Calculated properties

According to DFT-r2SCAN, PbZrO₃ (lead zirconate) (Pm3̄m, #221) (at 5 GPa) has an electron effective mass of 0.28 electron masses.

At the DFT-PBE level, ScGa₄AlN₆ (P3m1, #156) shows an electron effective mass of 0.21 electron masses.

At the DFT-PBEsol level, ordered Mg₀.₅Zn₀.₅Se (R3m, #160) shows an electron effective mass of 0.13 electron masses.

According to LAK, Pb3ZrHf2O9 (Cmmm) (remark: doubtful) has an electron effective mass of 0.31 electron masses.

According to AM05, CaH₁₂O₆Br₂ (P321, #150) has an electron effective mass of 0.41 electron masses.

According to DFT-PBE, Ge3Si3N8 (C2) (-2.4% uniaxial strain along [001]) has an electron effective mass of 0.43 electron masses.

According to DFT-r2SCAN, ordered ZnSn₀.₅Si₀.₅O₃ (R3, #146) (-1.2% (0001) biaxial strain) has an electron effective mass of 0.29 electron masses.

At the DFT (LDA) level, WMo3O8 (P-6m2) (-1% uniaxial strain along [1-100]) shows an electron effective mass of 0.64 electron masses.

According to PBEsol+D3, AuGaCl4 (C2/m) has an electron effective mass of 0.53 electron masses.

At the vdW-DF-C09 level, CuBiO₂ (Immm, #71) (-0.75% (010) biaxial strain) shows an electron effective mass of 0.33 electron masses.

According to DFT-r2SCAN, SiO2 (P6222) (+2% biaxial strain in the (10-10) plane) has an electron effective mass of 0.52 electron masses. Experimentally, SiO2 (amorphous) has an electron mass of 0.5 m_e (film, tunnelling effective mass, thermally grown thin oxide, Fowler-Nordheim tunnelling).

According to DFT (LDA), arsenopyrite (iron arsenic sulfide) (-1% (100) biaxial strain) has an electron effective mass of 2.51 electron masses.

At the DFT-PBEsol level, ordered Cd₀.₅Zn₀.₅SnO₂ (Pmm2, #25) shows an electron effective mass of 0.41 electron masses.

At the PBE+D3(BJ) level, ordered AlSe₀.₇₅S₀.₂₅ (P3m1, #156) shows an electron effective mass of 0.76 electron masses.

At the WC level, ordered In₀.₅Sc₀.₂₅Al₀.₂₅N (Cm, #8) (uniaxial strain ∥ [100]: -1%) shows an electron effective mass of 0.19 electron masses.

At the DFT-PBE level, GaAlN2 (P3m1) shows an electron effective mass of 0.23 electron masses.